DFT results

When AlMoNi6 in Fm-3m, #225 is calculated with r²SCAN, the enthalpy of formation is -0.18 eV per atom.
We ran r2SCAN+U on NiCrSiO5 in C2/c and found that its enthalpy of formation is -2.12 eV per atom.